SiO2/GaN stack with interfaces on the polar GaN faces, O atom (bonded to 3 Si at 1.76 to 1.84 Å; 2.8 Å from the defect's centre; 2.9 Å into the amorphous SiO2 from the interface at the Ga face (0001) of GaN) at an O vacancy (charge +2; 4.4 Å into the amorphous SiO2 from the interface at the Ga face (0001) of GaN) in a stack by PBEsol ΔSCF on HSE06 geometries (remark: atoms' shifts narrowly missed their lab check; one small model of the interface; includes a wider rearrangement of the stack; atoms move off their sites; the defect has rebonded away from its first site) -> ΔBE(O 1s) vs. the interior mean of defect-free amorphous SiO2 1.76 eV, initial-state contribution to the O 1s core-level shift relative to the mean line position inside defect-free amorphous SiO2 2.42 eV, core-hole screening part of the oxygen 1s XPS peak shift from the mean position inside the defect-free amorphous SiO2 layer -0.66 eV
polar orthorhombic (Pca21) HfO2 with Al on 6.25% of the cation sites and F on 3.12% of the anion sites, stress-free, one quasi-random Hf30Al2O62F2 cell, uniform polarization reversal through the tetragonal structure by HSE06 on r2SCAN+rVV10 geometries (remark: the tetragonal structure is distorted) -> computed band gap Eg (at the transition state) 6.3 eV
CoSi (space group P213), F on Si's site by PBEsol + defect scattering theory (remark: not checked against measurements; only the initial slope, as a whole at.% may add far less; may not be converged with the cell's size; it's magnetic in only some functionals) -> dilute-limit defect resistivity per at.% 486 μΩ cm per at.%
the reaction SiO* → O* + Si* on Si-terminated IrSi(011) (axes b < a < c) by harmonic transition-state theory on optB88-vdW//rev-vdW-DF2 (remark: the same calculation in rev-vdW-DF2 missed its lab check on barriers) -> log10(kf/s⁻¹) at 200 °C -5.5, log10(kf/s⁻¹) at 300 °C -2.3, log10(kf/s⁻¹) at 400 °C 0.0, log10 kb (s⁻¹ per site, unit coverages) at 300 °C 9.6, log₁₀ of the surface reaction probability per collision from the gas phase at 300 °C 0.0
tetragonal (P42/nmc) Hf0.5Zr0.5O2 with Sm on 6.25% of the cation sites and compensating vacancies on 1.56% of the O sites, stress-free, one quasi-random Hf15Zr15Sm2O63 cell by LDA (remark: the same calculation in r2SCAN+rVV10 missed its lab check; the tetragonal cell is distorted, and is tetragonal only on average) -> relative energy (polar Pca2_1 phase = 0) -1.3 meV per formula unit
amorphous SiBCN with 8 at.% H (Si28B24N54C8H10 model), one CO2 molecule, diffusion bottleneck in a single cell, its center 2.43 Å from the closest atom of the guest-free glass, closest contact d(O–H) = 1.92 Å by rev-vdW-DF2 on r2SCAN+rVV10 geometries (remark: not checked against measurements; the glass is a bond-switching model; for the intact gas, which may also react with the glass; the gas reacts beyond the saddle) -> permeation activation energy EP (maximum along the most favorable pathway through the glass, measured from the free gas) 0.59 eV, migration barrier from the lowest-energy site to the highest saddle point on the most favorable path through the glass 1.13 eV
C at the Σ11 (113) symmetric tilt boundary about [1-10] in fcc Rh, interstitially segregated, 2.78 solute atoms per square nanometre by PBEsol + Landauer transport (remark: the same calculation in r2SCAN missed its lab check on pure metals' clean boundaries) -> additional specific resistance due to the solute 0.037 fΩ m², specific resistance 0.238 fΩ m², mean electron reflection probability 35.8 %, Landauer G/A 1.504 ×10¹⁵ S/m²
one B atom filling a single Ti vacancy 5.1 Å beneath the Si/Ti-terminated (0001) facet of Ti5Si3, boron relaxes away from the ideal site by rev-vdW-DF2 (remark: this method missed its lab check on pure metals) -> substitutional incorporation energy (B source: gaseous BH3 minus 3/2 H2, Ti sink: crystalline Ti) 1.96 eV